Calculated properties

scalar-relativistic r²SCAN predicts that the Ba + La system (two neutral atoms in free space) (lowest electronic state located, positive if the negative end points away from La) has an electric dipole moment μ(r = 2.4 Å) of -1.17 D, an electric dipole moment μ(r = 2.6 Å) of -2.10 D and an electric dipole moment μ(r = 2.8 Å) of -1.83 D. ωB97M-V without VV10//ωB97X-D3(BJ) predicts that gaseous AlH2Ph (name: dihydrido(phenyl)aluminium) has a total dipole moment of 1.00 D. scalar-relativistic r²SCAN gives an isolated pair of neutral H and Ag atoms (lowest electronic state found, positive if the Ag end is positive) an electric dipole moment μ(r = 0.05 Å) of 0.31 D, an electric dipole moment μ(r = 0.07 Å) of 0.34 D, an electric dipole moment μ(r = 0.1 Å) of 0.42 D, an electric dipole moment μ(r = 0.125 Å) of 0.47 D, an electric dipole moment μ(r = 0.15 Å) of 0.49 D and an electric dipole moment μ(r = 0.2 Å) of 0.49 D. ωB97M-V without VV10//ωB97X-D3(BJ) predicts that gaseous MgBr (name: magnesium monobromide) has a total dipole moment of 3.62 D. PBE0-D3(BJ) predicts that gaseous InCl2(NHMe) has a total dipole moment of 3.01 D, a highest occupied molecular orbital (HOMO) energy of -7.20 eV, a calculated HOMO–LUMO gap of 5.13 eV, a ZPE of 146.3 kJ mol⁻¹, a standard-state entropy at 298 K of 388 J/(mol K) and a harmonic frequency of the strongest IR band of 1129 cm⁻¹. PBE0-D3(BJ) gives gaseous MoF2 a total dipole moment of 2.08 D, a highest occupied molecular orbital (HOMO) energy of -6.57 eV, a calculated HOMO–LUMO gap of 3.93 eV, a ZPE of 8.6 kJ mol⁻¹, a standard-state entropy at 298 K of 292 J/(mol K) and a harmonic frequency of the strongest IR band of 671 cm⁻¹. scalar-relativistic r²SCAN predicts that an isolated pair of neutral Fe and Re atoms (lowest electronic state found, positive if the Re end is positive) has an electric dipole moment μ(r = 1.3 Å) of 0.20 D, an electric dipole moment μ(r = 1.4 Å) of 0.38 D, an electric dipole moment μ(r = 1.5 Å) of 0.52 D, an electric dipole moment μ(r = 1.6 Å) of 0.56 D, an electric dipole moment μ(r = 1.8 Å) of 0.21 D and an electric dipole moment μ(r = 2 Å) of -0.18 D. ωB97M-V without VV10//ωB97X-D3(BJ) gives gaseous Rh(thd) (name: (2,2,6,6-tetramethyl-3,5-heptanedionato)rhodium) (remark: a ground state's spin is unsure; spin-contaminated) a total dipole moment of 0.46 D. ωB97X-D3(BJ) predicts that gaseous Ir(NH2NH)(CO)4 (remark: a species has a lower, rearranged form) has a permanent dipole moment of 1.07 D. PBE0-D3(BJ) predicts that gaseous Mg(tBu)Cl has a total dipole moment of 2.24 D, a highest occupied molecular orbital (HOMO) energy of -6.44 eV, a calculated HOMO–LUMO gap of 5.22 eV, a ZPE of 317.6 kJ mol⁻¹, a standard-state entropy at 298 K of 374 J/(mol K) and a harmonic frequency of the strongest IR band of 2965 cm⁻¹. PBE0-D3(BJ) predicts that gaseous ScBr3 has a permanent electric dipole moment of 0.01 D, a highest occupied molecular orbital energy of -8.53 eV, a calculated HOMO-LUMO gap of 5.31 eV, a zero-point energy of 7.0 kJ mol⁻¹ and a S$_{m}$° (T = 298 K) of 358 J/(mol K). ωB97X-D3(BJ) predicts that gaseous Ru(EtCp)(SiH3) has a permanent dipole moment of 1.65 D. scalar-relativistic r²SCAN predicts that the He + Zr system (two neutral atoms in free space) (lowest electronic state located, positive if the negative end points away from Zr) has an electric dipole moment μ(r = 0.3 Å) of 0.37 D, an electric dipole moment μ(r = 0.35 Å) of 0.35 D, an electric dipole moment μ(r = 0.4 Å) of 0.37 D, an electric dipole moment μ(r = 0.45 Å) of 0.48 D, an electric dipole moment μ(r = 0.5 Å) of 0.63 D and an electric dipole moment μ(r = 0.6 Å) of 0.96 D. PBE0-D3(BJ) predicts that gaseous AuCl(N2) has a total dipole moment of 4.24 D, a highest occupied molecular orbital (HOMO) energy of -8.06 eV, a calculated HOMO–LUMO gap of 5.79 eV, a ZPE of 24.4 kJ mol⁻¹, a standard-state entropy at 298 K of 302 J/(mol K) and a harmonic frequency of the strongest IR band of 2417 cm⁻¹. PBE0-D3(BJ) predicts that gaseous TeMe(nPr) has a total dipole moment of 1.51 D, a highest occupied molecular orbital (HOMO) energy of -5.65 eV, a calculated HOMO–LUMO gap of 5.15 eV, a ZPE of 342.5 kJ mol⁻¹, a standard-state entropy at 298 K of 379 J/(mol K) and a harmonic frequency of the strongest IR band of 3127 cm⁻¹. ωB97M-V without VV10//ωB97X-D3(BJ) predicts that gaseous GeH2(vinyl) (name: dihydrido(vinyl)germanium) has a total dipole moment of 0.67 D. scalar-relativistic r²SCAN predicts that the Zn + Au system (two neutral atoms in free space) (lowest electronic state located, positive if the negative end points away from Au) has an electric dipole moment μ(r = 1.4 Å) of -0.17 D, an electric dipole moment μ(r = 1.5 Å) of -0.22 D, an electric dipole moment μ(r = 1.6 Å) of -0.28 D, an electric dipole moment μ(r = 1.8 Å) of -0.45 D, an electric dipole moment μ(r = 2 Å) of -0.69 D and an electric dipole moment μ(r = 2.2 Å) of -1.00 D. PBE0-D3(BJ) gives gaseous InH2(NCO) a total dipole moment of 3.95 D, a highest occupied molecular orbital (HOMO) energy of -8.02 eV, a calculated HOMO–LUMO gap of 5.90 eV, a ZPE of 65.4 kJ mol⁻¹, a standard-state entropy at 298 K of 322 J/(mol K) and a harmonic frequency of the strongest IR band of 2329 cm⁻¹. ωB97X-D3(BJ) predicts that gaseous ScHCp2 has a permanent dipole moment of 1.98 D. ωB97M-V without VV10//ωB97X-D3(BJ) predicts that gaseous GeClBr (name: bromochlorogermylene) has a total dipole moment of 2.12 D. ωB97M-V without VV10//ωB97X-D3(BJ) predicts that gaseous In(OMe)3 (name: trimethoxoindium) has a total dipole moment of 0.02 D. PBE0-D3(BJ) gives gaseous HfCp(OEt)3 a total dipole moment of 1.32 D, a highest occupied molecular orbital (HOMO) energy of -6.94 eV, a calculated HOMO–LUMO gap of 6.70 eV, a ZPE of 771.9 kJ mol⁻¹, a standard-state entropy at 298 K of 619 J/(mol K) and a harmonic frequency of the strongest IR band of 1205 cm⁻¹. scalar-relativistic r²SCAN gives the Ge + Rh system (two neutral atoms in free space) (lowest electronic state located, positive if the negative end points away from Rh) an electric dipole moment μ(r = 0.7 Å) of -2.38 D, an electric dipole moment μ(r = 0.8 Å) of -2.37 D, an electric dipole moment μ(r = 0.9 Å) of -0.83 D, an electric dipole moment μ(r = 1 Å) of -0.04 D, an electric dipole moment μ(r = 1.1 Å) of -2.57 D and an electric dipole moment μ(r = 1.2 Å) of -2.05 D. ωB97X-D3(BJ) gives gaseous Hf(CH2SiH2CH2SiH2(cyclo[CHCHCHCHCH]))Cl3 a permanent dipole moment of 3.85 D. PBE0-D3(BJ) gives gaseous HI a permanent electric dipole moment of 0.47 D, a highest occupied molecular orbital energy of -7.96 eV, a calculated HOMO-LUMO gap of 6.98 eV, a zero-point energy of 14.0 kJ mol⁻¹ and a S$_{m}$° (T = 298 K) of 206 J/(mol K). scalar-relativistic r²SCAN predicts that the Ti + Sb system (two neutral atoms in free space) (lowest electronic state located, positive if the negative end points away from Sb) has an electric dipole moment μ(r = 1.2 Å) of -2.35 D, an electric dipole moment μ(r = 1.3 Å) of -2.62 D, an electric dipole moment μ(r = 1.4 Å) of -2.46 D, an electric dipole moment μ(r = 1.5 Å) of -1.05 D, an electric dipole moment μ(r = 1.6 Å) of -1.93 D and an electric dipole moment μ(r = 1.8 Å) of -3.07 D. PBE0-D3(BJ) predicts that gaseous Ca(acac)2 (acac: acetylacetonato) has a total dipole moment of 0.00 D, a highest occupied molecular orbital (HOMO) energy of -6.45 eV, a calculated HOMO–LUMO gap of 5.26 eV, a ZPE of 589.2 kJ mol⁻¹, a standard-state entropy at 298 K of 569 J/(mol K) and a harmonic frequency of the strongest IR band of 1650 cm⁻¹. ωB97M-V without VV10//ωB97X-D3(BJ) gives gaseous SnF3I (name: trifluoroiodotin) a total dipole moment of 3.25 D. scalar-relativistic r²SCAN gives the H + Al system (two neutral atoms in free space) (lowest electronic state located, positive if the negative end points away from Al) an electric dipole moment μ(r = 0.6 Å) of -1.95 D, an electric dipole moment μ(r = 0.7 Å) of -2.13 D, an electric dipole moment μ(r = 0.8 Å) of -2.17 D, an electric dipole moment μ(r = 0.9 Å) of -2.10 D, an electric dipole moment μ(r = 1 Å) of -1.97 D and an electric dipole moment μ(r = 1.1 Å) of -1.77 D. scalar-relativistic r²SCAN gives the N + Ge system (two neutral atoms in free space) (lowest electronic state located, positive if the negative end points away from Ge) an electric dipole moment μ(r = 0.9 Å) of 0.09 D, an electric dipole moment μ(r = 1 Å) of 0.82 D, an electric dipole moment μ(r = 1.1 Å) of 1.29 D, an electric dipole moment μ(r = 1.2 Å) of 1.66 D, an electric dipole moment μ(r = 1.3 Å) of 1.96 D and an electric dipole moment μ(r = 1.4 Å) of 2.24 D. PBE0-D3(BJ) gives gaseous ReI5 a total dipole moment of 0.01 D, a highest occupied molecular orbital (HOMO) energy of -7.02 eV, a calculated HOMO–LUMO gap of 2.49 eV, a ZPE of 8.6 kJ mol⁻¹, a standard-state entropy at 298 K of 483 J/(mol K) and a harmonic frequency of the strongest IR band of 191 cm⁻¹. PBE0-D3(BJ) predicts that gaseous HfBr (remark: spin-orbit coupling is treated only roughly) has a total dipole moment of 1.47 D, a highest occupied molecular orbital (HOMO) energy of -5.17 eV, a calculated HOMO–LUMO gap of 3.00 eV, a ZPE of 1.5 kJ mol⁻¹, a standard-state entropy at 298 K of 269 J/(mol K) and a harmonic frequency of the strongest IR band of 250 cm⁻¹.